With PBEsol on r2SCAN+rVV10 geometries, we obtain for a shorted metal-ferroelectric-metal structure of Pca2_1 Hf0.5Zr0.5O2(001) with Ag(111) as top and bottom electrodes (8 cation planes thick, ordered alloy, fcc Ag strained to fit the film, abrupt single-domain model, polarization counted from cubic fluorite, polarized from bottom to top, with one O moved from the film's outermost layer into the electrode at the top interface, one per 79 Å², neutral cell) (remark: the same calculation in r2SCAN+rVV10 missed its lab check; includes a change in the film far from the defect) an energy change on moving that oxygen atom into the electrode of 4.11 eV.